Computed values

Compound & Symmetry & Case & Theory & Remark & Result \\
\hline
OH adsorbate on RhSi(011) in the MnP structure type (axis setting b < a < c), Si-terminated and precovered with 12.6 Si atoms per nm² & - & 1.58 nm² cell & r2SCAN+rVV10//rev-vdW-DF2 & the same calculation in rev-vdW-DF2 missed its lab check on clean surfaces; the surface itself rearranges; the layer rearranges into a higher form than its reference, and a lower one may exist; the search may have missed a lower arrangement of the layer & formation energy referenced to gas-phase H$_{2}$O and H$_{2}$ -1.32 eV; change in adsorbate binding energy from the clean surface (positive = weakened, negative = strengthened) 0.03 eV \\
Y,H-codoped t-ZrO$_{2}$ (P42/nmc) with 6.25% Y on the cation sublattice and 3.12% H on the anion sublattice & - & stress-free, one quasi-random Zr30Y2O62H2 cell & HSE06 on r2SCAN+rVV10 geometries & the same calculation in r2SCAN+rVV10 missed its lab check & total energy relative to the ferroelectric orthorhombic phase (Pca21) 23.9 meV per formula unit \\
(001) face of silicon (2×1 structure, rest of the surface covered with H) & - & band of the Si-B stretch of BH2 bonded to Ge and Si (one mode per cell) at the reacting site after the step BH3(g) → BH2* + H* (at the two atoms of one dimer (bare Si and bare Ge)), 2.4 nm² cell & GGA-PBEsol & not checked against measurements; other bonds also changed, which the equation doesn't show; the product may have lower forms & IR intensity per cell with the field normal to the surface 1.6 km/mol \\
metal-insulator-metal stack (amorphous HfO$_{2}$, Ti$_{3}$AlC(001) electrodes) & - & Ti atom (bonded to 1 O at 2.08 Å, 1 C at 2.10 Å and 4 Al at 2.73 to 3.08 Å; bonded to the added O; 1.8 Å into the electrode from the electrode's outer plane) at O on C's site (2.0 Å into the electrode from the electrode's outer plane) in a stack & PBEsol ΔSCF on r2SCAN geometries & atoms' shifts narrowly missed their lab check; one small model of the interface; the stack's own moments are left out & Ti 2p3/2 CEBE (zero at E$_{F}$, scale calibrated to one measured line) 454.74 eV; Ti 2p core-level shift (CLS) referenced to the mean binding energy within the electrode in the absence of the defect 0.12 eV; initial-state contribution to the Ti 2p core-level shift relative to the mean line position inside the electrode without the defect 0.18 eV; total minus initial-state Ti 2p core-level shift, both measured from the mean line inside the electrode in the defect-free model -0.06 eV \\
monoclinic ZrO$_{2}$ & P2$_{1}$/c & defect pair of Ga incorporated on the Zr sublattice and Nb incorporated on the Zr sublattice, in its lowest form at each charge & DD-r2SCAN & not checked against measurements & defect relaxation volume in charge state -1 at E$_{F}$ = E$_{VBM}$ -2.9 Å³; relaxation volume in charge state -1 with the Fermi level at the conduction band minimum -3.2 Å³ \\
zinc-blende InP & F-43m & Si on P's site, charge 0, spin 1/2, about Cs symmetry, nucleus: In with 3 P at 2.55 to 2.59 Å and 1 Si at 2.56 Å, 2.56 Å from the atom with the most spin, mean of 2 alike & DD-PBE0 on HSE06 geometries & sensitive to the k-mesh & Voronoi spin population of the atom 0.012 electrons \\
reaction Ir(C2H4)2(acac)* → Ir(CH3C(O)CC(CH3)O)(C2H4)2* + H* on Ir(211) precovered with 2.2 B per nm² & - & 1.82 nm² cell, acac: acetylacetonate & optB88-vdW//rev-vdW-DF2 & the same calculation in rev-vdW-DF2 missed its lab check on clean surfaces' barriers & transition-state energy referenced to the vapor-phase reactant -2.42 eV; E$_{TS}$(covered) − E$_{TS}$(clean), both relative to the gas phase -0.12 eV \\
a Si vacancy near the interface of SiO2 on Si0.75Ge0.25(110) strained to Si & - & 2.9 Å into the Si0.75Ge0.25 from interface 1, at a site bonded to 2 Ge + 2 Si & TASK & one site in one model; includes a wider rearrangement of the stack; its rebonding leaves an atom further out short of a bond; not converged with the cell's size; the same calculation in HSE06 missed its lab check & energy of the 0/-2 transition level relative to the valence-band edge of Si$_{0.75}$Ge$_{0.25}$ 0.57 eV \\
β-Si$_{3}$N$_{4}$(0001) covered with NH$_{2}$ (6.0 nm⁻²) and NH (6.0 nm⁻²) & - & band of the scissor of CH2 bonded to C and N (mixed with the antisymmetric deformation of CH3 bonded to C; the lower in wavenumber of 2 such; one mode per cell) at the reacting site before the step N-Hf(NH2)(NEtMe)2* + NH3 → N-Hf(NH2)2(NEtMe)* + HNEtMe (earlier: Hf(NEtMe)4 binds at N-H and loses NEtMe as HNEtMe, then NH3 replaces the grafted group's NEtMe with NH2, releasing HNEtMe), 1.5 nm² cell & GGA-PBEsol & not checked against measurements; rough, from few k-points & absolute IR intensity A per cell (E ∥ surface, both directions summed) 2.1 km/mol \\
GaN & P6$_{3}$mc & substitutional Be on the Ga site at a pure-edge threading dislocation (b = a), Burgers vector 1/3⟨11-20⟩, line along [0001], glide plane (1-100), core structure: 5/7 ring, one defect per 10.4 Å of line & r²SCAN & not checked against measurements & Fermi level above the bulk VBM at which the defect at the core changes between charge states +1 and -1 1.52 eV \\
Re3 cluster adsorbed on monolayer MoSe$_{2}$ & - & unreacted with the surface & GGA-PBEsol & the same calculation in r2SCAN+rVV10 missed its lab check; rests on an intact structure that is metastable against reacting with the surface & ΔE(upright or heaped − flat-lying) -1.57 eV \\
H2O adsorbed on Si-terminated NbSi2(10-12) precovered with 13.7 O per nm² & - & 1.53 nm² cell & optB88-vdW//rev-vdW-DF2 & the same calculation in rev-vdW-DF2 missed its lab check on clean surfaces; the surface itself rearranges; the layer rearranges into a lower form than its reference; the layer has a lower arrangement that the search missed; may include a further rebuilding of the surface & E$_{ad}$ (negative = bound) -1.10 eV; change in adsorbate binding energy from the clean surface (positive = weakened, negative = strengthened) -0.63 eV \\
rutile SnO2 & P42/mnm & P on O's site & DD-RSH-CAM & an unsure finite-size correction; the host's gap may be too wide; this method missed its lab check & (+7/+5) level relative to the valence band maximum 2.18 eV; (+7/+5) level's depth below the conduction band minimum 1.96 eV \\
oxidative addition reaction Ru(dmbd)(CO)$_{2}$ + H$_{2}$S → RuH(dmbd)(SH)(CO)$_{2}$ in the gas phase & - & dmbd: 2,3-dimethylbutadiene & PW6B95-D3(BJ)//ωB97X-D3(BJ) & the same calculation in ωB97M-V missed its lab check on transition metals' reaction enthalpies; a species has a lower, rearranged form; the path may end in a higher isomer of the product & ΔH$_{rxn}$ at 298 K -69.8 kJ mol⁻¹ \\
alpha-Al$_{2}$O$_{3}$ & - & defect pair of C incorporated on the O sublattice and Si incorporated on the Al sublattice, charge 0, spin 1/2, about C1 symmetry, nucleus: Al with 5 O at 1.88 to 2.02 Å and 1 C at 1.92 Å, 1.92 Å from the atom with the most spin & HSE & the isotropic part lacks core polarization & aluminum-27 A-tensor principal value closest to zero -13.3 MHz; intermediate-magnitude principal value of the ²⁷Al hyperfine tensor -21.3 MHz; largest-magnitude principal value of the ²⁷Al hyperfine tensor -21.8 MHz \\
surface reaction Al(N(CH$_{3}$)$_{2}$)3F(ads) → Al(N(CH$_{3}$)$_{2}$)2F(ads) + N(CH$_{3}$)$_{2}$(ads) on RuAl(110) with mixed Al/Ru termination & - & - & harmonic transition-state theory on RPBE//rev-vdW-DF2 & - & 200 °C forward rate constant, log10(k/s⁻¹) 10.4; 300 °C forward rate constant, log10(k/s⁻¹) 10.8; 400 °C forward rate constant, log10(k/s⁻¹) 11.0; 300 °C reverse rate constant per site at unit coverages, log10(k/s⁻¹) 3.5 \\
In$_{2}$O$_{3}$ (amorphous) & - & defect-free & r²SCAN & such values missed their lab check, which had only other elements; a learned potential made the glass & mean absolute ¹¹⁵In quadrupolar coupling constant C_Q averaged over 7 quenched samples 196 MHz; mean ¹¹⁵In NQCC magnitude (C_Q, lowest of 7 quenched configurations) 190 MHz; ¹¹⁵In ⟨abs(C_Q)⟩ (max over 7 quenched cells) 203 MHz; 1σ configurational spread of the mean ¹¹⁵In quadrupole coupling magnitude C_Q among 7 quenched configurations 5 MHz \\
tetragonal HfO$_{2}$:Se (P42/nmc), 1.56% anion-site substitution & - & stress-free, Hf32O63Se cell & r2SCAN+rVV10 & not checked against measurements; the tetragonal cell is distorted, and is tetragonal only on average & calculated electronic band gap (counting any defect levels) 3.95 eV \\
bare hexagonal La2O3(0001) & - & ligand transfer O* + SOCl2 → O-SOCl* + Cl*, which hands Cl to a top La atom (originally bonded to 6 O), 1.20 nm² cell & rev-vdW-DF2//r2SCAN+rVV10 & not checked against measurements; the ligand ends on another atom & reaction energy from the separated reactants to the product, at the best site found -2.56 eV \\
zinc-blende Si$_{0.5}$Ge$_{0.5}$ & F$\bar{4}$3m & Co in an interstitial position, an ordered alloy, charge 0, spin 3/2, about Td symmetry, nucleus: Ge with 4 Si at 2.40 to 2.43 Å and 1 Co at 2.80 Å, 2.8 Å from the atom with the most spin, mean of 6 alike & PBEsol on HSE06 geometries & not a gapped ground state in this method & Voronoi spin population of the atom 0.015 electrons \\
hafnon (HfSiO$_{4}$) & - & Mn incorporated on the Hf sublattice, charge +1, spin 2, about Cs symmetry, nucleus: Si with 4 O at 1.59 to 1.64 Å, 2.64 Å from the atom with the most spin & HSE & the ground state is unsure & Voronoi spin population of the atom 0.004 electrons; l = 0 projected spin population in the atom's PAW sphere 0.002 electrons; integrated p spin density inside the atomic PAW sphere 0.002 electrons; d-projected spin magnetization within the atom's PAW sphere 0.001 electrons \\
cubic GaSb & - & vacant Sb site, net spin 0 μB at charge +1 and 1 μB at charge 0 & r²SCAN & one charge is never the lowest (negative U); one vibration describes it poorly; such values missed their lab check & S$_{HR}$ in charge state +1, from the geometry of charge state 0 33; effective phonon frequency ħΩ for charge state +1 in the +1/0 configuration coordinate diagram 9 meV; S$_{HR}$ in charge state 0, from the geometry of charge state +1 35; effective phonon frequency ħΩ for charge state 0 in the +1/0 configuration coordinate diagram 9 meV \\
wurtzite AlN with 4.17% Be and 4.17% Ti on the cation sublattice & - & stress-free, one quasi-random Al44Be2Ti2N48 cell & HSE & - & static k value perpendicular to the c-axis at fixed strain 8.22; static dielectric tensor component ε$_{33}$ at fixed strain 9.96 \\
vacancy-compensated Ga-doped Pca2₁ Hf$_{0.75}$Zr$_{0.25}$O$_{2}$, Ga on 12.5% of cation sites and vacancies on 3.12% of O sites & - & stress-free, one quasi-random Hf21Zr7Ga4O62 cell, single domain, axis 1 the long one and 3 along the polarization as counted from fluorite & r2SCAN+rVV10 & not checked against measurements & elastic stiffness constant C$_{44}$ 73 GPa; elastic stiffness constant C$_{55}$ 59 GPa; elastic stiffness constant C$_{66}$ 86 GPa \\
hydroxylated α-cristobalite SiO$_{2}$(101) (single silanols, 4.9 OH/nm²) & - & reaction O-AlMe(OiPr)* + NH3 → O-AlMe(NH2)* + iPrOH (co-reactant's ligand exchange; following O-H* + AlMe2(OiPr) → O-AlMe(OiPr)* + CH4; the grafted Al is bonded to one O and one OH of the surface), 1.63 nm² cell & transition-state theory on RPBE//r2SCAN+rVV10 & r2SCAN+rVV10 missed its lab check on barriers & log10 of the rate constant (s⁻¹) for reaction from the adsorbed state at 300 °C 5.3; log10 of the rate constant (s⁻¹) for reaction from the adsorbed state at 400 °C 6.3 \\
NiSi(010) (clean surface, Pnma indexing, b = shortest axis) & - & surface Si atom (bonded to 4 Ni and Si, and to I of the adsorbate; level with the adsorbate-free surface's top heavy atom) beside intact adsorbed SiI4, coverage 0.89 per nm² & PBEsol ΔSCF on r2SCAN+rVV10 geometries & its lab check passed, but had no case like this; the thin slab distorts; the surface is metastable, as it has a lower form; partly dissociated, with a bond stretched by over 18%; at best metastable, as a reacted form is lower & binding energy of the Si 2p3/2 photoemission line (zero at the Fermi level, calibrated using one measured line) 99.94 eV; E$_{B}$(Si 2p3/2) − E$_{B}$(substrate Si 2p3/2) 0.17 eV \\
vacancy-compensated Ba-doped Pca2₁ Hf$_{0.5}$Zr$_{0.5}$O$_{2}$, Ba on 3.12% of cation sites and vacancies on 1.56% of O sites & - & (111) film at -3% biaxial strain, one quasi-random Zr16Hf15BaO63 cell, lowest unconstrained path found for polarization reversal in 32 formula units & HSE06 on r2SCAN+rVV10 geometries & not checked against measurements & energy barrier for polarization reversal 23.9 meV per formula unit \\
HI* dissociation into H* and I* on C$_{2}$H$_{5}$-covered Ru(0001) (C$_{2}$H$_{5}$ coverage 5.9 nm⁻²) & - & 1.02 nm² cell & optB88-vdW//rev-vdW-DF2 & the same calculation in rev-vdW-DF2 missed its lab check on clean surfaces' barriers; the barrier may be too low, as DFT didn't follow the whole path & activation energy (E$_{a}$) relative to the adsorbed reactant state 0.09 eV; reverse barrier height, E$_{b}$,rev, from products at infinite separation on the surface 2.08 eV; transition-state energy referenced to the vapor-phase reactant -0.22 eV \\
4H-SiC(11$\bar{2}$0) with 3.7 I per nm² adsorbed onto the initially bare surface & - & reaction 1/2 I2(g) → I(surface), 1.07 nm² cell & r2SCAN+rVV10 & this method missed its lab check on metals & cumulative average reaction energy up to this coverage, starting from zero -1.57 eV; mean reaction energy between 1.9 nm⁻² and this coverage -1.57 eV \\
CH$_{2}$CH$_{2}$I adsorbed on F-precovered Rh(111) with 9.9 F atoms per nm² & - & 1.01 nm² cell & optB88-vdW//rev-vdW-DF2 & the same calculation in rev-vdW-DF2 missed its lab check on clean surfaces & reaction energy to form it from the gases CH$_{4}$, HI and H$_{2}$ 0.34 eV \\
AlN(0001), with OH on three in four of the top Al atoms and H2O on the rest, after adsorbing 1.0 HF per nm² & - & 1.00 nm² cell & r2SCAN+rVV10 & a rebuilt layer, which a real surface needn't reach; the polar slab has an unscreened field; the starting surface has a lower form & average Bader charge on added H atoms coordinated to 1 N 0.32 e; mean H-N bond distance for added H coordinated to 1 N 1.015 Å \\
reactant complex of the gas-phase abstraction Ru(cymene)(chd) + CH3 → Ru(cyclo[C(C(CH3)2)CHCHC(CH3)CHCH])(chd) + CH4 & - & doublet; chd: 1,3-cyclohexadiene, cymene: p-cymene & ωB97X-D3(BJ) & - & C-H internuclear distance for the bond broken in going from reactants to products 1.10 Å; bond order (Mayer) of the C–H bond broken on going from reactants to products 0.92; r_C–H (bond formed during the reaction) 2.78 Å; C-H MBO (bond formed on reaction) 0.03 \\